1. VPdSb (F-43m), at 2.5 GPa: DFT (LDA) (remark: without LO-TO splitting) top zone-centre optical mode 201 1/cm
2. 211 MAX phase Nb2AlC: PET-OMat-S (machine-learned potential) (remark: without LO-TO splitting) top zone-centre optical mode 626 1/cm
3. CaAu4Sb2 (No. 166): hybrid DFT (HSE06) (remark: without LO-TO splitting) top zone-centre optical mode 156 1/cm
4. Sc4AsSb2Bi (No. 10), (001)-plane biaxial strain: -3.6%: DFT (r2SCAN) (remark: without LO-TO splitting) top zone-centre optical mode 274 1/cm
5. lead(IV) sulfide (No. 166), in the unit cell of SnS2: r2SCAN+D3(BJ) (remark: without LO-TO splitting) top zone-centre optical mode 313 1/cm
6. germanium dioxide (No. 14): DFT (PBEsol) (remark: without LO-TO splitting) top zone-centre optical mode 917 1/cm; vs observed: GeO2 (rutile, P42/mnm): highest zone-centre phonon 870 cm⁻¹ (B2g Raman)
7. WCo2GeSi2 (No. 99): PET-OMat-S (machine-learned potential) (remark: without LO-TO splitting) top zone-centre optical mode 341 1/cm
8. Pb3Sn3S2Se4 (No. 164), uniaxial strain ε = +2.25% along [1-100]: DFT (PBEsol) (remark: without LO-TO splitting) top zone-centre optical mode 223 1/cm